Simulation summary

Q: What does HSE06 hybrid DFT give for monoclinic P21/c Hf0.5Zr0.5O2 with 9.38% cation-site Mg doping and 4.69% of O sites vacant for charge compensation (stress-free, one quasi-random Zr15Hf14Mg3O61 cell) (remark: not checked against measurements)?
A: The ⟨ε_∞⟩ is 4.20.

Q: What does DFT-LDA give for monoclinic (P21/c) HfO2 with C on 6.25% of the cation sites (stress-free, one quasi-random Hf30C2O64 cell) (remark: not checked against measurements)?
A: The ⟨ε_∞⟩ is 4.81.

Task: estimate the DFT (PBEsol) result for B-doped, O-deficient tetragonal HfO2 (P42/nmc) with B on 6.25% of cation sites and compensating vacancies on 1.56% of O sites (stress-free, one quasi-random Hf30B2O63 cell) (remark: not checked against measurements; the tetragonal cell is distorted, and is tetragonal only on average).
Answer: ⟨ε_∞⟩ 4.98

Q: What does r2SCAN meta-GGA give for monoclinic P21/c HfO2 with 3.12% cation-site Co doping and 1.56% of O sites vacant for charge compensation (stress-free, one quasi-random Hf31CoO63 cell) (remark: not checked against measurements)?
A: The ⟨ε_∞⟩ is 4.54.

Task: estimate the HSE06 hybrid DFT result for monoclinic P21/c ZrO2 with 18.8% cation-site Cr doping and 4.69% of O sites vacant for charge compensation (stress-free, one quasi-random Zr26Cr6O61 cell) (remark: not checked against measurements).
Answer: ⟨ε_∞⟩ 4.53

Q: What does HSE06 hybrid DFT give for Y,Ti-codoped m-Hf0.5Zr0.5O2 (P21/c), 6.25% Y and 3.12% Ti per cation site, compensating V_O on 1.56% of O sites (stress-free, one quasi-random Zr15Hf14Y2TiO63 cell) (remark: not checked against measurements)?
A: The ⟨ε_∞⟩ is 4.35.

Task: estimate the HSE06 hybrid DFT result for Hf0.5Zr0.5O2 (Pca2₁) doped with Ce at 12.5% of the cation sublattice (stress-free, one quasi-random Hf14Zr14Ce4O64 cell) (remark: not checked against measurements).
Answer: ⟨ε_∞⟩ 4.68

Task: estimate the HSE06 hybrid DFT result for europium-doped HfO2 in the polar Pca2_1 phase, Eu on 12.5% of cation sites with compensating V_O on 3.12% of O sites (stress-free, one quasi-random Hf28Eu4O62 cell) (remark: not checked against measurements).
Answer: ⟨ε_∞⟩ 4.31

Task: estimate the r2SCAN meta-GGA result for tetragonal HfO2 (P42/nmc) whose cation sites are 6.25% Y and 3.12% Si and whose O sites are 1.56% vacant for charge compensation (stress-free, one quasi-random Hf29Y2SiO63 cell) (remark: not checked against measurements; the tetragonal cell is distorted, and is tetragonal only on average; the atoms moved further after the cell was relaxed, which leaves some stress).
Answer: ⟨ε_∞⟩ 4.61

Q: What does DFT-LDA give for monoclinic (P21/c) HfO2 with Y on 3.12% of the cation sites, Sc on 3.12% of the cation sites and compensating vacancies on 1.56% of the O sites (stress-free, one quasi-random Hf30YScO63 cell) (remark: not checked against measurements)?
A: The ⟨ε_∞⟩ is 4.93.

Task: estimate the HSE06 hybrid DFT result for La,Sc-codoped m-Hf0.5Zr0.5O2 (P21/c), 6.25% La and 6.25% Sc per cation site, compensating V_O on 3.12% of O sites (stress-free, one quasi-random Hf14Zr14La2Sc2O62 cell) (remark: not checked against measurements).
Answer: ⟨ε_∞⟩ 4.31

Q: What does r2SCAN meta-GGA give for Ce-doped tetragonal Hf0.5Zr0.5O2 (P42/nmc) with 6.25% of the cation sites substituted (clamped to the polar phase's (001) plane at -1% biaxial strain, in its own lowest orientation, one quasi-random Hf15Zr15Ce2O64 cell) (remark: not checked against measurements)?
A: The ⟨ε_∞⟩ is 5.05.

Task: estimate the r2SCAN+rVV10 result for Al,Y-codoped m-ZrO2 (P21/c), 6.25% Al and 6.25% Y per cation site, compensating V_O on 3.12% of O sites (stress-free, one quasi-random Zr28Al2Y2O62 cell) (remark: not checked against measurements).
Answer: ⟨ε_∞⟩ 4.67

Task: estimate the r2SCAN+rVV10 result for Pca2₁ Hf0.5Zr0.5O2 with Ga on 12.5% and Nb on 12.5% of the cation sites (stress-free, one quasi-random Hf12Zr12Ga4Nb4O64 cell) (remark: not checked against measurements).
Answer: ⟨ε_∞⟩ 5.02

Task: estimate the DFT-LDA result for polar orthorhombic (Pca21) ZrO2 with Ce on 12.5% of the cation sites (stress-free, one quasi-random Zr28Ce4O64 cell) (remark: not checked against measurements).
Answer: ⟨ε_∞⟩ 5.80

Q: What does r2SCAN+rVV10 give for ZrO2 with the tetragonal P42/nmc structure (clamped to the polar phase's (111) plane at -2% biaxial strain, in its own lowest orientation) (remark: not checked against measurements)?
A: The ⟨ε_∞⟩ is 5.09.

Q: What does r2SCAN+rVV10 give for Ba-doped, O-deficient tetragonal Hf0.5Zr0.5O2 (P42/nmc) with Ba on 3.12% of cation sites and compensating vacancies on 1.56% of O sites (clamped to the polar phase's (001) plane at +2% biaxial strain, in its own lowest orientation, one quasi-random Zr16Hf15BaO63 cell) (remark: not checked against measurements; the tetragonal cell is distorted, and is tetragonal only on average)?
A: The ⟨ε_∞⟩ is 4.80.

Task: estimate the DFT (PBEsol) result for polar orthorhombic (Pca21) ZrO2 with N on 3.12% of the anion sites and compensating vacancies on 1.56% of the O sites (stress-free, Zr32O61N2 cell) (remark: not checked against measurements).
Answer: ⟨ε_∞⟩ 5.61

Task: estimate the DFT (PBEsol) result for monoclinic P21/c HfO2 with 3.12% cation-site Be doping and 1.56% of O sites vacant for charge compensation (stress-free, one quasi-random Hf31BeO63 cell) (remark: not checked against measurements).
Answer: ⟨ε_∞⟩ 4.87

Task: estimate the DFT-LDA result for zinc-doped ZrO2 in the polar Pca2_1 phase, Zn on 6.25% of cation sites with compensating V_O on 3.12% of O sites (stress-free, one quasi-random Zr30Zn2O62 cell) (remark: not checked against measurements).
Answer: ⟨ε_∞⟩ 5.39

Task: estimate the HSE06 hybrid DFT result for Pb-doped, O-deficient tetragonal HfO2 (P42/nmc) with Pb on 9.38% of cation sites and compensating vacancies on 4.69% of O sites (stress-free, one quasi-random Hf29Pb3O61 cell) (remark: not checked against measurements; the tetragonal cell is distorted, and is tetragonal only on average).
Answer: ⟨ε_∞⟩ 4.57

Task: estimate the r2SCAN+rVV10 result for Mn-doped, O-deficient tetragonal Hf0.5Zr0.5O2 (P42/nmc) with Mn on 3.12% of cation sites and compensating vacancies on 1.56% of O sites (stress-free, one quasi-random Zr16Hf15MnO63 cell) (remark: not checked against measurements).
Answer: ⟨ε_∞⟩ 4.92

Task: estimate the DFT-LDA result for monoclinic (P21/c) HfO2 with Si on 3.12% of the cation sites and Sn on 3.12% of the cation sites (stress-free, one quasi-random Hf30SiSnO64 cell) (remark: not checked against measurements).
Answer: ⟨ε_∞⟩ 4.94

Q: What does r2SCAN meta-GGA give for monoclinic (P21/c) ZrO2 where Nb occupies 3.12% of the cation sites and N occupies 1.56% of the anion sites (stress-free, one quasi-random Zr31NbO63N cell) (remark: not checked against measurements)?
A: The ⟨ε_∞⟩ is 4.96.

Task: estimate the DFT-LDA result for Sn-doped tetragonal HfO2 (P42/nmc) with 6.25% of the cation sites substituted (clamped to the polar phase's (001) plane at -2% biaxial strain, in its own lowest orientation, one quasi-random Hf30Sn2O64 cell) (remark: not checked against measurements; the tetragonal cell is distorted, and is tetragonal only on average).
Answer: ⟨ε_∞⟩ 5.11

Q: What does DFT (PBEsol) give for Sc-doped, O-deficient tetragonal HfO2 (P42/nmc) with Sc on 6.25% of cation sites and compensating vacancies on 1.56% of O sites (clamped to the polar phase's (111) plane at -3% biaxial strain, in its own lowest orientation, one quasi-random Hf30Sc2O63 cell) (remark: not checked against measurements; the tetragonal cell is distorted, and is tetragonal only on average)?
A: The ⟨ε_∞⟩ is 4.96.

Q: What does DFT-LDA give for Ca-doped, O-deficient tetragonal ZrO2 (P42/nmc) with Ca on 9.38% of cation sites and compensating vacancies on 4.69% of O sites (stress-free, one quasi-random Zr29Ca3O61 cell) (remark: not checked against measurements)?
A: The ⟨ε_∞⟩ is 5.35.

Q: What does DFT-LDA give for Sc-doped, O-deficient tetragonal Hf0.5Zr0.5O2 (P42/nmc) with Sc on 18.8% of cation sites and compensating vacancies on 4.69% of O sites (stress-free, one quasi-random Hf13Zr13Sc6O61 cell) (remark: not checked against measurements; nearer to cubic than to tetragonal)?
A: The ⟨ε_∞⟩ is 5.27.

Q: What does HSE06 hybrid DFT give for monoclinic P21/c ZrO2 with 6.25% cation-site Er doping and 1.56% of O sites vacant for charge compensation (stress-free, one quasi-random Zr30Er2O63 cell) (remark: not checked against measurements)?
A: The ⟨ε_∞⟩ is 4.43.

Task: estimate the HSE06 hybrid DFT result for the monoclinic P21/c phase of ZrO2 with 3.12% of the O atoms removed for charge compensation and 12.5% of the cations replaced by La, layer by layer, in adjacent cation planes normal to the b axis of the ferroelectric phase (stress-free, Zr28La4O62 cell) (remark: not checked against measurements).
Answer: ⟨ε_∞⟩ 4.44

Q: What does DFT (PBEsol) give for 6.25 cat.% Y-doped tetragonal Hf0.5Zr0.5O2 (P42/nmc) with 1.56% compensating plus 3.12% uncompensated vacancies on the O sites (stress-free, one quasi-random Hf15Zr15Y2O61 cell) (remark: not checked against measurements)?
A: The ⟨ε_∞⟩ is 5.75.

Task: estimate the DFT-LDA result for Y-doped, O-deficient tetragonal HfO2 (P42/nmc) with Y on 6.25% of cation sites and compensating vacancies on 1.56% of O sites (clamped to the polar phase's (111) plane at +1% biaxial strain, in its own lowest orientation, one quasi-random Hf30Y2O63 cell) (remark: not checked against measurements; the tetragonal cell is distorted, and is tetragonal only on average).
Answer: ⟨ε_∞⟩ 5.11